Calculated properties

When In2WO6 (P42/mnm) (-1% biaxial strain in the (001) plane) is calculated with DFT (PBE), the lowest ω_opt(Γ) (< 0 if imaginary) is 60.66 1/cm.